- V3CrZn2O8 [R-3, No. 148]: r2SCAN+U (remark: without LO-TO splitting) highest-frequency Γ mode without LO–TO splitting 682 cm^-1
- SmEr3S6 [P21/m]: r2SCAN meta-GGA (remark: without LO-TO splitting) highest-frequency Γ mode without LO–TO splitting 351 cm^-1
- Zn3SeS2 [Cc, No. 9]: r2SCAN meta-GGA (remark: without LO-TO splitting) highest-frequency Γ mode without LO–TO splitting 326 cm^-1
- LuNi2O4 [Fd-3m]: r2SCAN+U (remark: has imaginary modes; without LO-TO splitting) highest-frequency Γ mode without LO–TO splitting 686 cm^-1
- KIO2F2 [Pca2_1, No. 29]: r2SCAN meta-GGA (remark: without LO-TO splitting) highest-frequency Γ mode without LO–TO splitting 852 cm^-1
- K2Mn(SeO4)2·2H2O [P-1, No. 2]: r2SCAN+U (remark: without LO-TO splitting) highest-frequency Γ mode without LO–TO splitting 3554 cm^-1
- FeTi2O10P2 [P2_1/c, No. 14]: r2SCAN+U (remark: without LO-TO splitting) highest-frequency Γ mode without LO–TO splitting 1140 cm^-1
- Zn2S2O7 [P-1, No. 2]: r2SCAN meta-GGA (remark: without LO-TO splitting) highest-frequency Γ mode without LO–TO splitting 1281 cm^-1
- Fe5O7 [Cm, No. 8]: r2SCAN+U (remark: has imaginary modes; without LO-TO splitting) highest-frequency Γ mode without LO–TO splitting 661 cm^-1
- BiNaO2 [C2/c, No. 15]: r2SCAN meta-GGA (remark: without LO-TO splitting) highest-frequency Γ mode without LO–TO splitting 494 cm^-1
- MgRbI3 [Pnma, No. 62]: r2SCAN+rVV10 (remark: without LO-TO splitting) highest-frequency Γ mode without LO–TO splitting 260 cm^-1
- Y15GdO24 [C2, No. 5]: r2SCAN meta-GGA (remark: without LO-TO splitting) highest-frequency Γ mode without LO–TO splitting 591 cm^-1
- SrTe2F11 [Ibam, No. 72]: r2SCAN meta-GGA (remark: has imaginary modes; without LO-TO splitting) highest-frequency Γ mode without LO–TO splitting 654 cm^-1
- InAuGeS3 [Cmcm, No. 63]: r2SCAN meta-GGA (remark: has imaginary modes; without LO-TO splitting) highest-frequency Γ mode without LO–TO splitting 345 cm^-1
- NaRbO [P4/nmm, No. 129]: r2SCAN meta-GGA (remark: without LO-TO splitting) highest-frequency Γ mode without LO–TO splitting 308 cm^-1
- ZnCa2SrF8 [P2/m, No. 10]: r2SCAN meta-GGA (remark: without LO-TO splitting) highest-frequency Γ mode without LO–TO splitting 419 cm^-1
- ZrLi2TeO6 [R3, No. 146]: r2SCAN meta-GGA (remark: without LO-TO splitting) highest-frequency Γ mode without LO–TO splitting 810 cm^-1
- SnBaF6 [Fm-3m, No. 225]: r2SCAN meta-GGA (remark: has imaginary modes; without LO-TO splitting) highest-frequency Γ mode without LO–TO splitting 601 cm^-1
- Ni(H2PO4)2·2H2O [P21/c]: r2SCAN+U+rVV10 (remark: without LO-TO splitting) highest-frequency Γ mode without LO–TO splitting 3384 cm^-1
- C8H10K4O13 [C2]: r2SCAN+rVV10 (remark: without LO-TO splitting) highest-frequency Γ mode without LO–TO splitting 3472 cm^-1
- Sr6MnIn(BO3)6 [P-1]: r2SCAN+U (remark: without LO-TO splitting) highest-frequency Γ mode without LO–TO splitting 1317 cm^-1
- Rh4Cu3CaO12 [Im-3, No. 204]: r2SCAN meta-GGA (remark: has imaginary modes; without LO-TO splitting) highest-frequency Γ mode without LO–TO splitting 680 cm^-1
- Al2FeSe3S [P1, No. 1]: r2SCAN meta-GGA (remark: without LO-TO splitting) highest-frequency Γ mode without LO–TO splitting 413 cm^-1
- AlSr3P3 [Cmce, No. 64]: r2SCAN+rVV10 (remark: without LO-TO splitting) highest-frequency Γ mode without LO–TO splitting 419 cm^-1
- GaNaTe2 [I4/mcm, No. 140]: r2SCAN+rVV10 (remark: without LO-TO splitting) highest-frequency Γ mode without LO–TO splitting 233 cm^-1
- TbOCl [P4/nmm]: r2SCAN meta-GGA (remark: without LO-TO splitting) highest-frequency Γ mode without LO–TO splitting 526 cm^-1
- NbYO4 [I4_1/amd, No. 141]: r2SCAN meta-GGA (remark: without LO-TO splitting) highest-frequency Γ mode without LO–TO splitting 907 cm^-1 [expt.: NbYO4 (M fergusonite (monoclinic), C2/c): highest zone-centre phonon = 815 cm⁻¹ (powder, Raman-active modes only, Raman spectroscopy)]
- LaVOS2 [C2/m]: r2SCAN+U (remark: without LO-TO splitting) highest-frequency Γ mode without LO–TO splitting 553 cm^-1
- K2CuVSe4 [Fddd]: r2SCAN+rVV10 (remark: without LO-TO splitting) highest-frequency Γ mode without LO–TO splitting 377 cm^-1
- Zn2Ca2P3 [C2/m, No. 12]: r2SCAN meta-GGA (remark: without LO-TO splitting) highest-frequency Γ mode without LO–TO splitting 423 cm^-1
- InAgTeS [I2_12_12_1, No. 24]: r2SCAN+rVV10 (remark: has imaginary modes; without LO-TO splitting) highest-frequency Γ mode without LO–TO splitting 296 cm^-1
- CmCl3 [P6_3/m, No. 176]: r2SCAN meta-GGA (remark: without LO-TO splitting) highest-frequency Γ mode without LO–TO splitting 263 cm^-1